Computed values

compound  system  theory  remark  log10 of the prefactor of desorption of the gaseous product in s⁻¹ (250 °C)
clean W(110) surface  reaction [C2H5S]* + HfCl4 → Cl* + [C2H5S]HfCl3 at a full inhibitor layer of diethyl disulfide (bound by Et2S2 → 2 C2H5S*; 2.7 per nm²), 1.48 nm² cell, gas at 10 Pa  transition-state theory on r2SCAN+rVV10  not checked against measurements; with estimated vibrations  20.1
clean Ru(0001) surface  reaction [C6H5N]H* + Hf(OtBu)4 → [C6H5N]Hf(OtBu)3* + tBuOH (Hf(OtBu)4 = tetrakis(tert-butoxo)hafnium) at a full inhibitor layer of aniline (bound by aniline → C6H6N* + ½ H2; 1.9 per nm²), 1.57 nm² cell, gas at 10 Pa  transition-state theory on r2SCAN+rVV10  not checked against measurements; with estimated vibrations  18.1